tetragonal PtSi [I4/mcm, #140] was studied in r²SCAN, where its magnetic moment equals 0.00 μB/atom.
monoclinic ZnGe2I6 [Pm, #6] was studied in r²SCAN, where its magnetic moment equals 0.00 μB/atom.
Within r²SCAN, tetragonal KTlLa4O4Te3 [I4mm, #107] is found to have a magnetic moment of 0.00 μB/atom.
cubic AcTe [Fm-3m, #225] was studied in r2SCAN+rVV10, where its magnetic moment equals 0.00 μB/atom.
Within r²SCAN, monoclinic BaSrC3 [P2_1/m, #11] is found to have a magnetic moment of 0.00 μB/atom.
Within r²SCAN, cubic Co2WGa [Fm-3m, #225] is found to have a magnetic moment of 0.74 μB/atom.
Within r²SCAN, hexagonal Li2LaPt3 [P6/mmm, #191] is found to have a magnetic moment of 0.00 μB/atom.
BaSi2O5 [C2/c] was studied in r²SCAN, where its magnetic moment equals 0.00 μB/atom.
Within r²SCAN, MgZrNb2Al3 [P-6m2] is found to have a magnetic moment of 0.00 μB/atom.
L12 LuAl3 [Pm-3m, #221] was studied in r²SCAN, where its magnetic moment equals 0.00 μB/atom.
Within optB86b-vdW, rhombohedral AlSiS3 [R-3, #148] is found to have a magnetic moment of 0.00 μB/atom.
Within r²SCAN, cubic Th4Ru3 [I-43d, #220] is found to have a magnetic moment of 0.00 μB/atom.